Calculated properties

formula & space group & case & theory & remark & smallest-magnitude principal value of the ²⁷Al hyperfine tensor [MHz] & ²⁷Al principal hyperfine constant A$_{ii}$ (middle in magnitude) [MHz] & principal ²⁷Al hyperfine coupling of largest magnitude [MHz] \\
\hline
alpha-alumina & R$\bar{3}$c & Si-H pair (Si$_{\mathrm{Al}}$–H$_{\mathrm{i}}$), charge -1, spin 1/2, about C3 symmetry, nucleus: Al with 6 O at 1.88 to 1.96 Å, 3.1 Å from the atom with the most spin & HSE06 hybrid DFT & the isotropic part lacks core polarization & -3.92 & -6.27 & -6.27 \\
aluminum nitride & - & N-on-Al antisite (N$_{\mathrm{Al}}$), charge +1, spin 1/2, about Cs symmetry, nucleus: Al with 4 N at 1.86 to 2.09 Å, 3.09 Å from the atom with the most spin, mean of 2 alike & HSE06 hybrid DFT & the isotropic part lacks core polarization & 2.06 & 2.28 & 5.12 \\